Calculated properties

crystal; symmetry; functional; width of hyperbolic range [eV]; mean interband ε2 from 800 to 2500 nm
Cu₅Ga; R32; r²SCAN; 0.00; 29
YbNi₂Ge; P6₃/mmc; r²SCAN; 0.00; 33
BaAu₃Sb; Cmcm; r2SCAN+rVV10; 0.00; 39
La₃Cu₂Al₇; R3̄m; r²SCAN; 0.00; 39